a free-standing (101) film of 8 cation layers cut from polar orthorhombic (Pca21) HfO2, polar axis c, at +1.5% biaxial strain, bare by r²SCAN+rVV10 (remark: not checked against measurements; includes the effect of the field from its faces' net charge; it may have no barrier to the lower form; only metastable) => surface excess energy per unit area, averaged over both sides and referenced to the equally strained crystal 2.272 J/m2, relative energy (unstrained monoclinic P21/c bulk taken as zero) 728.0 meV per cation, excess energy over the most stable geometry identified for the same slab 78 meV per cation
slab model of the orthorhombic Pca21 ZrO<sub>2</sub> (011) surface (free-standing, 8 cation layers), polar axis c, with 1 × (O added as a peroxide) on each face per 38 Å² cell, faces named by its polarization as cut by r²SCAN+rVV10 (remark: not checked against measurements; the film left that phase as it relaxed, and what it became depends on the search) => slab energy in excess of the bulk crystal and free O<sub>2</sub> at 0 K, divided by the total area of both surfaces 1.601 J/m2, energy measured from the monoclinic (P21/c) bulk and a reservoir of free O<sub>2</sub> at 0 K 507.4 meV per cation, vacuum level on the side the polarization points toward minus that on the opposite side -0.01 eV
slab model of the orthorhombic Pca21 Hf<sub>0.5</sub>Zr<sub>0.5</sub>O<sub>2</sub> (011) surface (free-standing, 8 cation layers), polar c axis, alternating Hf/Zr layers, bare surfaces named for the polarization before relaxation by LDA on r²SCAN+rVV10 geometries (remark: not checked against measurements; the film left that phase as it relaxed, and what it became depends on the search) => slab energy in excess of the bulk crystal divided by the total area of both surfaces 1.529 J/m2, ΔE<sub>tot</sub> w.r.t. the bulk P21/c phase 490.4 meV per cation, vacuum level on the side the polarization points toward minus that on the opposite side 0.00 eV